| Formula | Space group | Case | Theory | m_e* [mₑ] |
|---|---|---|---|---|
| ordered Ba₀.₅Sr₀.₅ZrO₃ | Imm2, No. 44 | -1% strain applied along the [100] axis | AM05 | 0.69 |